Relaxed structures from a DFT study of F on O's site next to La on Hf's site in HfO2 (Pca21)

They can include metastable forms and reference structures, such as a clean host or a free molecule. Learned potentials proposed many of the starting structures, and made any amorphous part.

A periodic cell (FHf47LaO95), relaxed in HSE06:
144
Lattice="-5.245 -10.0681 5.0615 -5.245 5.0341 -10.1229 5.245 -5.0341 -10.1229" pbc="T T T"
Hf -0.148 -1.071 -17.85
O -1.523 -4.963 -16.51
O -1.44 0.224 -16.474
F -0.741 -1.942 -16.009
O -3.26 -2.84 -15.91
Hf -2.482 -6.249 -15.158
Hf -2.56 -1.074 -15.169
La 0.109 -3.852 -15.116
O -3.874 -5.231 -13.918
O -3.855 -0.173 -13.897
O -1.25 0.188 -13.933
O -1.338 -4.993 -13.791
O -1.826 -2.249 -13.506
O -4.546 -7.9 -13.392
O -1.907 -7.293 -13.371
O -4.501 -2.841 -13.388
O 0.777 -2.83 -13.092
Hf -5.412 -6.207 -12.651
Hf -2.799 -8.909 -12.643
Hf -0.167 -6.254 -12.593
Hf -2.789 -3.88 -12.648
Hf 2.476 -3.862 -12.589
Hf -0.187 -1.153 -12.61
Hf -2.798 1.204 -12.63
O -4.075 -10.246 -11.413
O -1.404 -9.876 -11.393
O -4.019 -5.223 -11.386
O 3.857 -4.861 -11.379
O -4.033 -0.181 -11.392
O -1.418 0.191 -11.385
O 1.214 -5.237 -11.33
O -1.403 -4.837 -11.334
O -3.325 -2.851 -10.855
O -3.33 -7.902 -10.836
O -5.942 -7.194 -10.832
O -0.713 -7.215 -10.805
O -5.941 -2.17 -10.844
O -0.716 -2.151 -10.809
O -3.33 2.174 -10.831
O 1.972 -2.908 -10.71
Hf -2.423 -11.234 -10.116
Hf -5.088 -8.889 -10.124
Hf 0.177 -8.91 -10.122
Hf -2.457 -6.207 -10.098
Hf 2.773 -6.211 -10.108
Hf -5.067 -3.857 -10.118
Hf 0.165 -3.85 -10.104
Hf -2.469 -1.169 -10.101
Hf -5.085 1.175 -10.113
O -3.856 -10.274 -8.869
O -1.215 -9.862 -8.85
O -3.837 -5.218 -8.852
O -6.453 -4.85 -8.867
O 4.013 -4.795 -8.896
O -3.859 -0.163 -8.879
O -6.47 0.196 -8.862
O -1.219 0.19 -8.861
O 1.399 -5.227 -8.819
O -1.219 -4.84 -8.831
O -1.899 -12.248 -8.32
O -4.547 -7.908 -8.312
O 0.699 -7.897 -8.315
O -7.165 -7.193 -8.305
O -1.93 -7.199 -8.286
O 3.338 -7.185 -8.292
O -4.535 -2.866 -8.306
O 0.677 -2.859 -8.276
O -7.147 -2.195 -8.338
O -1.934 -2.157 -8.291
O -4.562 2.189 -8.279
Hf -0.175 -11.24 -7.593
Hf -2.799 -8.902 -7.59
Hf 2.431 -8.9 -7.611
Hf -5.406 -6.205 -7.598
Hf -0.179 -6.206 -7.586
Hf -8.03 -3.872 -7.611
Hf -2.791 -3.853 -7.566
Hf 2.429 -3.824 -7.592
Hf -5.418 -1.184 -7.583
Hf -0.176 -1.153 -7.586
Hf -2.782 1.175 -7.594
O -3.909 -0.31 -6.387
O -4.029 -10.257 -6.316
O 1.174 -10.229 -6.325
O -1.421 -9.878 -6.327
O -9.26 -5.227 -6.342
O -4.03 -5.234 -6.325
O 1.181 -5.199 -6.302
O -6.639 -4.841 -6.337
O -1.411 -4.846 -6.313
O -1.366 0.226 -6.321
O -3.228 2.256 -5.872
O -0.705 -12.231 -5.787
O -3.324 -7.902 -5.776
O -5.946 -7.214 -5.802
O -0.688 -7.201 -5.774
O -8.573 -2.874 -5.803
O 1.91 -2.864 -5.756
O -5.933 -2.171 -5.757
O -0.708 -2.152 -5.78
O -3.303 -2.907 -5.726
Hf 0.177 -13.911 -5.101
Hf 0.172 -8.889 -5.057
Hf -7.668 -6.21 -5.075
Hf -2.451 -6.212 -5.056
Hf -2.448 -1.167 -5.054
Hf -2.452 -11.233 -5.044
Hf -5.072 -8.887 -5.049
Hf -5.07 -3.864 -5.046
Hf 0.136 -3.826 -5.045
O -3.843 -10.255 -3.793
O -1.213 -9.867 -3.8
O -9.089 -5.22 -3.831
O -3.833 -5.243 -3.793
O -6.459 -4.87 -3.802
O -1.214 -4.857 -3.789
O -1.2 0.181 -3.792
O -3.778 -0.264 -3.685
O -7.136 -7.217 -3.286
O -1.925 -12.203 -3.212
O -4.531 -7.902 -3.249
O -1.907 -7.213 -3.246
O -4.547 -2.9 -3.213
O 0.706 -2.862 -3.237
O -1.888 -2.203 -3.241
Hf -2.786 -8.898 -2.524
Hf -5.406 -6.215 -2.528
Hf -0.175 -6.213 -2.515
Hf -2.788 -3.87 -2.529
Hf -0.172 -1.175 -2.523
O -4.012 -10.262 -1.267
O -1.39 -9.871 -1.269
O -4.017 -5.227 -1.266
O -1.402 -4.845 -1.261
O -3.31 -7.908 -0.718
O -5.892 -7.17 -0.697
O -3.326 -2.869 -0.708
O -0.703 -2.154 -0.686
Hf -2.447 -11.237 -0.005
Hf -5.07 -8.891 0.006
Hf -2.448 -6.217 0.003
O -3.831 -10.26 1.256
O -3.847 -5.238 1.261
O -4.532 -7.902 1.826

A periodic cell (FHf47LaO95, charge -2), relaxed in HSE06:
144
Lattice="-5.245 -10.0681 5.0615 -5.245 5.0341 -10.1229 5.245 -5.0341 -10.1229" pbc="T T T"
Hf -0.163 -1.073 -17.901
O -1.52 -4.964 -16.495
F -1.074 -2.315 -16.479
O -1.381 0.16 -16.509
O -3.322 -2.857 -15.847
Hf -2.483 -6.228 -15.162
La 0.086 -3.675 -15.054
Hf -2.371 -1.127 -15.074
O -3.897 -5.26 -13.908
O -3.88 -0.201 -13.912
O -1.375 0.429 -13.852
O -1.349 -4.971 -13.802
O -4.556 -7.919 -13.396
O -1.916 -7.284 -13.368
O -4.565 -2.89 -13.334
O -1.943 -2.225 -13.342
O 0.761 -2.854 -12.993
Hf -0.209 -1.116 -12.739
Hf -2.803 -8.912 -12.647
Hf -5.438 -6.244 -12.626
Hf -0.177 -6.238 -12.618
Hf -2.827 -3.911 -12.618
Hf 2.469 -3.851 -12.595
Hf -2.842 1.207 -12.627
O -4.034 -10.317 -11.463
O -1.394 -9.868 -11.393
O -4.043 -5.242 -11.367
O 1.199 -5.23 -11.356
O 3.875 -4.844 -11.413
O -4.043 -0.179 -11.391
O -1.417 0.203 -11.374
O -1.423 -4.859 -11.334
O -3.343 -7.934 -10.847
O -5.958 -7.249 -10.816
O -0.715 -7.218 -10.813
O -3.335 -2.872 -10.811
O -5.943 -2.164 -10.838
O -0.72 -2.149 -10.783
O -3.338 2.181 -10.806
O 1.999 -2.931 -10.681
Hf 2.767 -6.198 -10.181
Hf -2.425 -11.224 -10.125
Hf -5.104 -9.041 -10.11
Hf 0.188 -8.902 -10.118
Hf -2.473 -6.239 -10.1
Hf -5.076 -3.849 -10.105
Hf 0.157 -3.831 -10.121
Hf -2.446 -1.175 -10.118
Hf -5.094 1.184 -10.112
O -1.184 -9.863 -8.85
O 1.403 -5.235 -8.85
O -6.45 -4.839 -8.862
O 4.006 -4.792 -8.929
O -3.852 -0.168 -8.881
O -1.22 0.189 -8.855
O -3.779 -10.194 -8.85
O -3.836 -5.217 -8.849
O -1.217 -4.833 -8.837
O -6.448 0.192 -8.85
O 3.316 -7.215 -8.503
O -1.909 -12.234 -8.317
O -4.547 -7.896 -8.293
O 0.701 -7.889 -8.298
O -1.921 -7.188 -8.294
O -4.546 -2.866 -8.283
O 0.677 -2.873 -8.271
O -7.146 -2.191 -8.333
O -1.94 -2.152 -8.278
O -4.544 2.201 -8.318
O -7.221 -7.109 -8.232
Hf -0.162 -11.225 -7.593
Hf -2.784 -8.873 -7.567
Hf 2.46 -8.842 -7.573
Hf -5.41 -6.222 -7.596
Hf -0.157 -6.184 -7.586
Hf -8.023 -3.873 -7.618
Hf -2.794 -3.853 -7.576
Hf 2.426 -3.861 -7.594
Hf -5.41 -1.16 -7.556
Hf -0.178 -1.168 -7.58
Hf -2.79 1.168 -7.599
O -9.258 -5.223 -6.367
O -3.928 -0.268 -6.374
O -4.016 -10.263 -6.333
O 1.175 -10.236 -6.317
O -1.409 -9.871 -6.322
O -4.025 -5.235 -6.323
O 1.205 -5.19 -6.337
O -6.638 -4.828 -6.329
O -1.409 -4.844 -6.318
O -1.366 0.223 -6.331
O -3.201 2.243 -5.866
O -0.704 -12.223 -5.794
O -3.33 -7.901 -5.754
O -5.934 -7.206 -5.777
O -0.709 -7.198 -5.775
O -8.572 -2.867 -5.811
O 1.917 -2.871 -5.767
O -5.94 -2.176 -5.751
O -0.709 -2.158 -5.774
O -3.31 -2.896 -5.735
Hf 0.184 -13.904 -5.123
Hf -2.463 -11.233 -5.052
Hf -5.081 -8.922 -5.071
Hf -7.662 -6.214 -5.081
Hf -2.453 -6.209 -5.057
Hf -5.075 -3.863 -5.055
Hf 0.161 -3.863 -5.069
Hf -2.468 -1.147 -5.064
Hf 0.168 -8.885 -5.046
O -9.091 -5.213 -3.864
O -3.854 -10.265 -3.8
O -1.239 -9.883 -3.787
O -3.842 -5.241 -3.791
O -6.459 -4.867 -3.801
O -1.228 -4.845 -3.795
O -1.205 0.193 -3.816
O -3.794 -0.238 -3.703
O -7.141 -7.208 -3.276
O 0.695 -2.852 -3.274
O -1.937 -12.218 -3.208
O -4.539 -7.916 -3.238
O -1.923 -7.205 -3.245
O -4.555 -2.891 -3.234
O -1.912 -2.179 -3.245
Hf -0.17 -1.166 -2.56
Hf -2.789 -8.907 -2.528
Hf -5.405 -6.221 -2.532
Hf -0.172 -6.209 -2.531
Hf -2.794 -3.861 -2.541
O -4.012 -10.263 -1.275
O -1.399 -9.887 -1.255
O -4.016 -5.229 -1.261
O -1.411 -4.841 -1.263
O -3.35 -2.855 -0.761
O -0.696 -2.158 -0.76
O -3.303 -7.903 -0.718
O -5.888 -7.161 -0.694
Hf -2.431 -11.266 0.011
Hf -5.064 -8.889 -0.009
Hf -2.44 -6.208 0.014
O -3.838 -10.238 1.235
O -3.809 -5.2 1.277
O -4.53 -7.887 1.814

A periodic cell (FHf47LaO95), relaxed in DD-r2SCAN (21.2% exact exchange):
144
Lattice="-5.2256 -10.0338 5.043 -5.2256 5.0169 -10.086 5.2256 -5.0169 -10.086" pbc="T T T"
Hf -0.152 -1.066 -17.785
O -1.519 -4.948 -16.456
O -1.428 0.235 -16.419
F -0.73 -1.91 -15.935
O -3.239 -2.839 -15.841
Hf -2.478 -6.227 -15.105
La 0.099 -3.833 -15.068
Hf -2.552 -1.068 -15.118
O -3.869 -5.22 -13.869
O -1.255 0.193 -13.885
O -3.849 -0.179 -13.85
O -1.343 -4.974 -13.745
O -1.825 -2.236 -13.45
O -4.538 -7.882 -13.332
O -1.908 -7.261 -13.31
O -4.493 -2.838 -13.329
O 0.761 -2.834 -13.022
Hf -2.79 -8.882 -12.6
Hf -5.394 -6.185 -12.606
Hf -0.168 -6.23 -12.551
Hf -2.781 -3.868 -12.603
Hf -0.188 -1.147 -12.565
Hf -2.789 1.197 -12.586
Hf 2.466 -3.853 -12.546
O -4.051 -10.219 -11.373
O -1.392 -9.837 -11.354
O -4.012 -0.187 -11.353
O -3.999 -5.212 -11.346
O 1.216 -5.226 -11.292
O -1.392 -4.815 -11.297
O 3.848 -4.839 -11.341
O -1.407 0.196 -11.346
O -3.313 -7.884 -10.784
O -5.915 -7.161 -10.78
O -0.705 -7.183 -10.755
O -3.309 -2.849 -10.805
O -5.915 -2.156 -10.795
O -0.71 -2.134 -10.755
O -3.314 2.158 -10.778
O 1.972 -2.907 -10.658
Hf -2.417 -11.191 -10.082
Hf -5.072 -8.862 -10.089
Hf 0.173 -8.881 -10.087
Hf -2.45 -6.185 -10.064
Hf 2.76 -6.188 -10.073
Hf -5.052 -3.847 -10.082
Hf 0.163 -3.839 -10.072
Hf -2.464 -1.163 -10.064
Hf -5.069 1.169 -10.077
O 3.987 -4.774 -8.865
O -3.854 -10.249 -8.838
O -1.221 -9.822 -8.82
O -3.833 -5.207 -8.823
O 1.383 -5.215 -8.792
O -6.439 -4.829 -8.838
O -1.224 -4.818 -8.803
O -3.856 -0.169 -8.848
O -6.457 0.201 -8.834
O -1.224 0.195 -8.831
O -1.903 -12.198 -8.277
O -4.539 -7.891 -8.27
O 0.687 -7.878 -8.274
O -7.147 -7.161 -8.263
O -4.527 -2.865 -8.266
O -7.129 -2.182 -8.3
O -1.932 -7.167 -8.245
O 3.317 -7.152 -8.247
O 0.665 -2.857 -8.236
O -1.936 -2.142 -8.249
O -4.556 2.173 -8.231
Hf -0.177 -11.2 -7.567
Hf -2.791 -8.874 -7.564
Hf 2.42 -8.873 -7.586
Hf -5.387 -6.182 -7.572
Hf -0.181 -6.183 -7.561
Hf -8.001 -3.862 -7.585
Hf 2.417 -3.813 -7.569
Hf -5.4 -1.179 -7.558
Hf -0.177 -1.147 -7.56
Hf -2.774 1.169 -7.567
Hf -2.782 -3.842 -7.541
O -3.891 -0.315 -6.367
O -4.008 -10.228 -6.294
O 1.173 -10.201 -6.303
O -1.41 -9.838 -6.306
O -9.22 -5.217 -6.321
O -4.009 -5.222 -6.304
O 1.182 -5.186 -6.285
O -6.608 -4.82 -6.316
O -1.4 -4.824 -6.293
O -1.356 0.23 -6.301
O -0.698 -12.182 -5.754
O -5.919 -7.182 -5.77
O -8.536 -2.875 -5.772
O -3.206 2.239 -5.838
O -3.307 -7.883 -5.745
O -0.68 -7.168 -5.742
O -3.286 -2.904 -5.694
O 1.908 -2.862 -5.725
O -5.907 -2.158 -5.725
O -0.7 -2.138 -5.748
Hf 0.174 -13.867 -5.084
Hf -7.642 -6.187 -5.059
Hf -2.446 -11.193 -5.027
Hf -5.056 -8.86 -5.032
Hf 0.169 -8.862 -5.041
Hf -2.444 -6.19 -5.04
Hf -5.053 -3.853 -5.029
Hf 0.133 -3.816 -5.029
Hf -2.442 -1.162 -5.036
O -3.838 -10.226 -3.782
O -1.218 -9.828 -3.789
O -9.064 -5.208 -3.821
O -3.828 -5.231 -3.782
O -6.445 -4.847 -3.791
O -1.219 -4.835 -3.779
O -1.206 0.186 -3.78
O -3.774 -0.27 -3.675
O -7.119 -7.185 -3.263
O -1.927 -12.153 -3.188
O -4.523 -7.883 -3.226
O -1.909 -7.181 -3.224
O -4.538 -2.899 -3.19
O 0.695 -2.861 -3.214
O -1.889 -2.188 -3.216
Hf -2.778 -8.87 -2.516
Hf -5.387 -6.192 -2.521
Hf -0.176 -6.19 -2.508
Hf -2.779 -3.859 -2.522
Hf -0.172 -1.169 -2.515
O -3.993 -10.233 -1.265
O -1.379 -9.832 -1.267
O -3.996 -5.215 -1.264
O -1.391 -4.822 -1.26
O -3.294 -7.889 -0.704
O -5.865 -7.136 -0.682
O -3.307 -2.869 -0.693
O -0.694 -2.138 -0.67
Hf -2.442 -11.198 -0.006
Hf -5.054 -8.862 0.004
Hf -2.441 -6.194 0
O -3.827 -10.231 1.249
O -3.843 -5.227 1.255
O -4.525 -7.884 1.831

A periodic cell (FHf47LaO95, charge -2), relaxed in DD-r2SCAN (21.2% exact exchange):
144
Lattice="-5.2256 -10.0338 5.043 -5.2256 5.0169 -10.086 5.2256 -5.0169 -10.086" pbc="T T T"
Hf -0.167 -1.069 -17.84
O -1.366 0.162 -16.454
O -1.511 -4.946 -16.439
F -1.088 -2.305 -16.43
O -3.305 -2.859 -15.773
Hf -2.476 -6.205 -15.11
La 0.08 -3.654 -15.007
Hf -2.361 -1.125 -15.021
O -3.891 -5.249 -13.859
O -3.871 -0.206 -13.864
O -1.352 -4.949 -13.757
O -1.373 0.431 -13.811
O -4.545 -7.901 -13.338
O -1.916 -7.252 -13.309
O -4.557 -2.889 -13.274
O -1.948 -2.205 -13.275
O 0.744 -2.858 -12.925
Hf -0.208 -1.112 -12.694
Hf -2.791 -8.886 -12.605
Hf -5.416 -6.221 -12.584
Hf -0.176 -6.213 -12.578
Hf -2.818 -3.899 -12.573
Hf 2.461 -3.842 -12.555
Hf -2.83 1.202 -12.583
O -4.013 -10.293 -11.422
O -1.379 -9.829 -11.356
O 3.869 -4.822 -11.378
O -4.021 -0.184 -11.351
O -4.02 -5.232 -11.328
O 1.202 -5.218 -11.322
O -1.41 -4.837 -11.299
O -1.405 0.207 -11.339
O -3.324 -7.917 -10.798
O -5.928 -7.219 -10.766
O -0.705 -7.186 -10.765
O -3.316 -2.871 -10.76
O -5.914 -2.15 -10.79
O -3.319 2.164 -10.755
O -0.71 -2.13 -10.726
O 2.001 -2.931 -10.633
Hf 2.757 -6.175 -10.152
Hf -2.412 -11.182 -10.091
Hf -5.083 -9.008 -10.077
Hf 0.189 -8.872 -10.085
Hf -2.462 -6.216 -10.067
Hf -5.059 -3.839 -10.071
Hf 0.157 -3.82 -10.092
Hf -2.44 -1.168 -10.084
Hf -5.076 1.178 -10.077
O 3.983 -4.771 -8.902
O -3.846 -0.174 -8.851
O -3.768 -10.165 -8.821
O -1.184 -9.824 -8.821
O -3.828 -5.206 -8.821
O 1.39 -5.224 -8.825
O -6.433 -4.82 -8.834
O -1.219 -4.812 -8.811
O -6.431 0.196 -8.821
O -1.223 0.194 -8.827
O 3.298 -7.186 -8.475
O -1.91 -12.184 -8.276
O -4.535 -7.878 -8.254
O 0.694 -7.87 -8.258
O -1.919 -7.157 -8.255
O -7.124 -2.179 -8.296
O -4.534 2.184 -8.273
O -7.199 -7.079 -8.191
O -4.536 -2.866 -8.243
O 0.669 -2.873 -8.232
O -1.94 -2.137 -8.237
Hf -0.159 -11.185 -7.568
Hf -5.388 -6.199 -7.572
Hf -0.155 -6.162 -7.562
Hf -7.991 -3.862 -7.594
Hf 2.419 -3.852 -7.572
Hf -2.782 -3.843 -7.553
Hf -0.176 -1.165 -7.557
Hf -2.778 1.162 -7.575
Hf -2.771 -8.847 -7.543
Hf 2.455 -8.812 -7.547
Hf -5.389 -1.156 -7.531
O -3.906 -0.273 -6.356
O -3.993 -10.235 -6.314
O 1.178 -10.208 -6.297
O -1.396 -9.834 -6.302
O -9.215 -5.213 -6.347
O -4.001 -5.224 -6.304
O 1.212 -5.182 -6.317
O -6.604 -4.807 -6.311
O -1.395 -4.823 -6.3
O -1.351 0.226 -6.314
O -0.694 -12.174 -5.762
O -8.533 -2.866 -5.781
O -3.173 2.225 -5.833
O -3.311 -7.883 -5.725
O -5.905 -7.175 -5.747
O -0.7 -7.168 -5.746
O -3.29 -2.895 -5.705
O 1.918 -2.871 -5.739
O -5.912 -2.162 -5.719
O -0.698 -2.145 -5.744
Hf 0.183 -13.859 -5.108
Hf -5.062 -8.895 -5.056
Hf -7.634 -6.19 -5.067
Hf 0.163 -3.854 -5.054
Hf -2.454 -11.195 -5.037
Hf 0.165 -8.859 -5.029
Hf -2.444 -6.187 -5.042
Hf -5.055 -3.852 -5.04
Hf -2.458 -1.143 -5.049
O -9.063 -5.201 -3.855
O -3.847 -10.237 -3.789
O -1.242 -9.846 -3.777
O -3.835 -5.23 -3.782
O -6.443 -4.844 -3.791
O -1.229 -4.824 -3.787
O -1.208 0.199 -3.807
O -3.787 -0.244 -3.695
O -7.12 -7.176 -3.255
O 0.687 -2.85 -3.254
O -1.936 -12.17 -3.186
O -4.528 -7.897 -3.217
O -1.922 -7.174 -3.224
O -4.544 -2.889 -3.214
O -1.91 -2.164 -3.223
Hf -0.167 -1.16 -2.556
Hf -2.778 -8.879 -2.521
Hf -5.383 -6.198 -2.526
Hf -0.171 -6.186 -2.524
Hf -2.782 -3.85 -2.536
O -3.989 -10.236 -1.274
O -1.386 -9.85 -1.255
O -3.992 -5.217 -1.261
O -1.398 -4.819 -1.262
O -3.331 -2.853 -0.752
O -3.284 -7.884 -0.706
O -5.856 -7.127 -0.682
O -0.684 -2.142 -0.749
Hf -2.424 -11.227 0.007
Hf -5.045 -8.861 -0.013
Hf -2.431 -6.185 0.011
O -3.83 -10.209 1.226
O -3.8 -5.187 1.27
O -4.52 -7.868 1.817

A periodic cell (FHf47LaO95), relaxed in r2SCAN:
144
Lattice="-5.2462 -10.0603 5.0588 -5.2462 5.0301 -10.1176 5.2462 -5.0301 -10.1176" pbc="T T T"
Hf -0.152 -1.068 -17.843
O -1.529 -4.961 -16.506
O -1.438 0.237 -16.469
F -0.733 -1.918 -15.987
O -3.251 -2.845 -15.89
Hf -2.488 -6.244 -15.153
Hf -2.562 -1.069 -15.168
La 0.103 -3.846 -15.115
O -3.88 -5.235 -13.91
O -3.861 -0.182 -13.89
O -1.256 0.196 -13.928
O -1.343 -4.986 -13.785
O -1.836 -2.242 -13.489
O -4.558 -7.902 -13.374
O -1.918 -7.281 -13.35
O -4.513 -2.846 -13.369
O 0.763 -2.839 -13.062
Hf -2.802 -8.907 -12.641
Hf -5.415 -6.201 -12.648
Hf -0.169 -6.249 -12.59
Hf -2.793 -3.878 -12.645
Hf 2.476 -3.863 -12.587
Hf -0.191 -1.149 -12.606
Hf -2.801 1.201 -12.628
O -4.072 -10.248 -11.407
O -1.402 -9.861 -11.387
O -4.019 -5.227 -11.379
O 3.859 -4.851 -11.375
O -4.033 -0.189 -11.387
O -1.417 0.198 -11.38
O 1.216 -5.241 -11.326
O -1.402 -4.826 -11.329
O -3.325 -7.904 -10.818
O -5.936 -7.18 -10.813
O -0.706 -7.203 -10.787
O -3.32 -2.856 -10.837
O -5.937 -2.162 -10.828
O -0.711 -2.14 -10.788
O -3.324 2.164 -10.812
O 1.98 -2.913 -10.691
Hf -2.426 -11.221 -10.115
Hf -5.091 -8.885 -10.123
Hf 0.175 -8.906 -10.12
Hf -2.46 -6.201 -10.098
Hf 2.772 -6.205 -10.107
Hf -5.071 -3.857 -10.116
Hf 0.163 -3.849 -10.104
Hf -2.473 -1.166 -10.099
Hf -5.088 1.172 -10.111
O -3.865 -10.277 -8.863
O -6.46 -4.841 -8.864
O 4.006 -4.783 -8.892
O -3.866 -0.17 -8.875
O -6.477 0.204 -8.859
O -1.225 0.197 -8.857
O -1.222 -9.847 -8.846
O -3.843 -5.222 -8.848
O 1.393 -5.231 -8.817
O -1.224 -4.829 -8.828
O -1.912 -12.231 -8.303
O -4.559 -7.91 -8.296
O 0.688 -7.899 -8.299
O -7.177 -7.181 -8.288
O -1.941 -7.187 -8.27
O 3.329 -7.172 -8.274
O -4.547 -2.872 -8.29
O 0.666 -2.863 -8.261
O -7.158 -2.189 -8.325
O -1.946 -2.148 -8.274
O -4.575 2.179 -8.257
Hf -0.177 -11.23 -7.593
Hf -2.802 -8.897 -7.59
Hf 2.43 -8.894 -7.612
Hf -5.408 -6.198 -7.598
Hf -0.182 -6.2 -7.587
Hf -8.033 -3.872 -7.612
Hf -2.794 -3.852 -7.567
Hf 2.426 -3.822 -7.595
Hf -5.422 -1.182 -7.584
Hf -0.178 -1.15 -7.586
Hf -2.785 1.172 -7.595
O -3.908 -0.321 -6.386
O -4.027 -10.257 -6.312
O 1.174 -10.229 -6.321
O -1.42 -9.862 -6.325
O -9.26 -5.233 -6.34
O -4.029 -5.238 -6.322
O 1.182 -5.201 -6.302
O -6.638 -4.83 -6.335
O -1.41 -4.835 -6.31
O -1.365 0.233 -6.32
O -3.218 2.244 -5.857
O -0.699 -12.215 -5.772
O -3.318 -7.903 -5.762
O -5.941 -7.201 -5.788
O -0.681 -7.188 -5.76
O -8.568 -2.881 -5.79
O -0.701 -2.143 -5.766
O -3.297 -2.912 -5.71
O 1.917 -2.868 -5.742
O -5.927 -2.163 -5.74
Hf 0.175 -13.903 -5.103
Hf -5.074 -8.883 -5.051
Hf 0.17 -8.884 -5.058
Hf -7.671 -6.204 -5.077
Hf -2.453 -6.206 -5.058
Hf -2.451 -1.164 -5.056
Hf -2.455 -11.222 -5.045
Hf -5.073 -3.863 -5.048
Hf 0.134 -3.825 -5.047
O -3.849 -10.255 -3.792
O -1.218 -9.852 -3.799
O -9.096 -5.224 -3.831
O -3.839 -5.247 -3.792
O -6.466 -4.859 -3.801
O -1.219 -4.846 -3.788
O -1.206 0.188 -3.791
O -3.783 -0.272 -3.685
O -7.149 -7.204 -3.273
O -1.936 -12.186 -3.197
O -4.543 -7.904 -3.236
O -1.918 -7.201 -3.233
O -4.558 -2.906 -3.2
O 0.696 -2.868 -3.224
O -1.898 -2.195 -3.225
Hf -2.789 -8.894 -2.527
Hf -5.409 -6.209 -2.531
Hf -0.178 -6.207 -2.518
Hf -2.79 -3.87 -2.532
Hf -0.173 -1.172 -2.526
O -4.012 -10.262 -1.267
O -1.389 -9.856 -1.269
O -4.016 -5.231 -1.266
O -1.401 -4.833 -1.262
O -3.305 -7.909 -0.707
O -5.887 -7.156 -0.684
O -3.319 -2.875 -0.695
O -0.695 -2.144 -0.672
Hf -2.45 -11.227 -0.009
Hf -5.074 -8.886 0.001
Hf -2.45 -6.21 -0.002
O -3.838 -10.26 1.254
O -3.853 -5.242 1.261
O -4.544 -7.904 1.837
